| formula | symmetry | system | theory | remark | result |
|---|---|---|---|---|---|
| GaAl3P4 | P-43m, No. 215 | ruthenium substituting for aluminum, atomically ordered alloy | r²SCAN with HSE06 band edges | - | ZPL for capture of a valence-band hole (initial charge state 0) 1.16 eV; relaxation energy for hole capture in charge state 0 0.20 eV; average phonon energy ⟨ħω⟩ for hole trapping at a defect of charge 0 37 meV; lower-bound Huang-Rhys factor for capture of a hole by the defect with charge 0 5.5; classical energy barrier for hole capture by multiphonon emission at charge 0 1.14 eV; emission FWHM at 300 K for hole capture in charge state 0 0.26 eV |
| GaAl7N8 | Cm, No. 8 | lead substituting for aluminum, ordered alloy, Wyckoff position 2a, coordinated by 4 N at an average distance of 1.90 Å | DD-RSH-CAM | a charge may not be stable; this method missed its lab check on levels | ZPL for capture of a valence-band hole (initial charge state 0) 4.01 eV; relaxation energy for hole capture in charge state 0 0.90 eV; average phonon energy ⟨ħω⟩ for hole trapping at a defect of charge 0 75 meV; lower-bound Huang-Rhys factor for capture of a hole by the defect with charge 0 12.0; classical energy barrier for hole capture by multiphonon emission at charge 0 2.71 eV; emission maximum assuming radiative hole capture by a center of charge 0 3.11 eV |
| InAl3As4 | P-43m, No. 215 | palladium substituting for aluminum, atomically ordered alloy | r²SCAN with HSE06 band edges | may be too deep | ZPL energy for electron capture by the 0 charge state 1.23 eV; relaxation energy for electron capture in charge state 0 0.18 eV; average phonon energy ⟨ħω⟩ for electron trapping at a defect of charge 0 25 meV; Huang–Rhys factor S (lower bound, electron capture, q = 0) 7.1; configuration-coordinate crossing-point barrier for electron capture by the 0 charge state 1.54 eV; spectral width of the emission at T = 300 K (e⁻ capture, initial q = 0) 0.24 eV |
| ordered inverse spinel Zn2SnO4 | P4_122, No. 91 | tungsten substituting for tin | DFT-HSE06 | - | ZPL for capture of a valence-band hole (initial charge state +1) 2.67 eV; relaxation energy for hole capture in charge state +1 1.01 eV; average phonon energy ⟨ħω⟩ for hole trapping at a defect of charge +1 73 meV; lower-bound Huang-Rhys factor for capture of a hole by the defect with charge +1 13.9; classical energy barrier for hole capture by multiphonon emission at charge +1 0.68 eV; emission maximum assuming radiative hole capture by a center of charge +1 1.66 eV |
| cubic Sc2O3 | Ia-3, No. 206 | lead substituting for scandium, at the 8a Wyckoff position with 6 O nearest neighbours, average distance 2.12 Å | r²SCAN with HSE06 band edges | this method missed its lab check on levels | ZPL energy for electron capture by the 0 charge state 3.02 eV; relaxation energy for electron capture in charge state 0 0.99 eV; average phonon energy ⟨ħω⟩ for electron trapping at a defect of charge 0 65 meV; Huang–Rhys factor S (lower bound, electron capture, q = 0) 15.3; configuration-coordinate crossing-point barrier for electron capture by the 0 charge state 1.04 eV; spectral width of the emission at T = 300 K (e⁻ capture, initial q = 0) 0.65 eV |
| MgZnSe2 | P-4m2, No. 115 | rhenium substituting for zinc, atomically ordered alloy | r²SCAN+rVV10 with HSE06 band edges + a polaron self-interaction correction | - | ZPL for capture of a valence-band hole (initial charge state 0) 1.96 eV; relaxation energy for hole capture in charge state 0 0.33 eV; average phonon energy ⟨ħω⟩ for hole trapping at a defect of charge 0 26 meV; lower-bound Huang-Rhys factor for capture of a hole by the defect with charge 0 12.6; classical energy barrier for hole capture by multiphonon emission at charge 0 2.00 eV; emission FWHM at 300 K for hole capture in charge state 0 0.32 eV |
| luzonite Ga3AlAs4 | - | niobium substituting for aluminum, atomically ordered alloy | r²SCAN with HSE06 band edges | - | ZPL energy for electron capture by the +1 charge state 1.25 eV; relaxation energy for electron capture in charge state +1 0.10 eV; spectral width of the emission at T = 300 K (e⁻ capture, initial q = +1) 0.17 eV |
| InAlP2 | P-4m2 | Fe on In's site | r²SCAN with HSE06 band edges | this method missed its lab check on levels | ZPL energy for electron capture by the 0 charge state 1.14 eV; relaxation energy for electron capture in charge state 0 0.15 eV; average phonon energy ⟨ħω⟩ for electron trapping at a defect of charge 0 38 meV; Huang–Rhys factor S (lower bound, electron capture, q = 0) 4.1; configuration-coordinate crossing-point barrier for electron capture by the 0 charge state 1.60 eV; spectral width of the emission at T = 300 K (e⁻ capture, initial q = 0) 0.23 eV |